Calculated properties

amorphous InGaZnO4 of low density (5.53 g/cm³), O atom (neighbours Ga at 1.82 Å (which has 4 O), Zn at 1.95 Å (4 O), Ga at 1.96 Å (3 O); 3.04 Å from the defect) at an O vacancy (charge 0; the missing O was bonded to 1 In and 2 Ga; nearest metals Ga at 1.5 Å, In at 1.7 Å, Ga at 2.5 Å, Zn at 3.3 Å and In at 3.4 Å); r2SCAN (remark: not checked against measurements; a learned potential made the glass; with the core hole its sign may differ); initial-state O 1s binding energy relative to the average for oxygen in the defect-free film -0.05 eV; initial-state chemical shift of the O 1s XPS binding energy from the same atom's defect-free value -1.20 eV
amorphous In-Ga-Zn oxide (In:Ga:Zn = 2:1:1), O atom (bonded to 3 In and 1 Zn; 3.36 Å from the defect) at an O vacancy holding one H (charge +1; as H on metal; the missing O was bonded to 2 In and 2 Zn; nearest metals Zn at 1.8 Å, Zn at 2.0 Å, In at 2.3 Å, In at 2.6 Å and Ga at 3.4 Å); r2SCAN (remark: not checked against measurements; a learned potential made the glass; without the cell's charged background, about 0.2 eV higher per unit of positive charge; with the core hole its sign may differ); initial-state O 1s binding energy relative to the average for oxygen in the defect-free film 0.99 eV; initial-state chemical shift of the O 1s XPS binding energy from the same atom's defect-free value -0.04 eV
non-crystalline In–Ga–Zn oxide with [In]:[Ga]:[Zn] = 1:2:1, O atom (bonded to 1 In, 1 Ga and 1 Zn; 2.84 Å from the defect) at an O vacancy holding two H (charge +2; as one H on metal and a hydroxyl; the missing O was bonded to 1 In, 2 Ga and 1 Zn; nearest metals Ga at 1.7 Å, Ga at 2.2 Å, In at 2.4 Å, Zn at 2.5 Å and Zn at 3.6 Å); r2SCAN (remark: not checked against measurements; a learned potential made the glass; without the cell's charged background, about 0.2 eV higher per unit of positive charge; with the core hole its sign may differ); initial-state O 1s binding energy relative to the average for oxygen in the defect-free film -0.22 eV; initial-state chemical shift of the O 1s XPS binding energy from the same atom's defect-free value -0.17 eV
non-crystalline In–Ga–Zn oxide with [In]:[Ga]:[Zn] = 5:1:6, O atom (bonded to 1 In and 3 Zn; 2.90 Å from the defect) at an O vacancy (charge +2; the missing O was bonded to 2 In and 2 Zn; nearest metals Zn at 2.3 Å, In at 2.4 Å, Zn at 2.5 Å, In at 2.6 Å and Zn at 3.0 Å); r2SCAN (remark: not checked against measurements; a learned potential made the glass; without the cell's charged background, about 0.2 eV higher per unit of positive charge; with the core hole its sign may differ); initial-state O 1s binding energy relative to the average for oxygen in the defect-free film 0.69 eV; initial-state chemical shift of the O 1s XPS binding energy from the same atom's defect-free value 0.20 eV